{"compound": "3C-SiC", "space_group": "F-43m", "system": "H on C's site, charge +1, H relaxed off the site, like an interstitial beside a vacancy, no free-carrier scattering", "method": "PBEsol (partly with r2SCAN force constants) + T-matrix and Boltzmann transport", "remark": "the same calculation in r2SCAN missed its lab check on dopants that give free carriers; the defect's scattering is probably a little low; may not be converged in the phonon mesh; rough, as it's largely extrapolated to long waves; from a small supercell, whose images affect the defect strongly", "lattice thermal conductivity at 300 K (1e21 defects/cm³) [W/(m K)]": 58.3}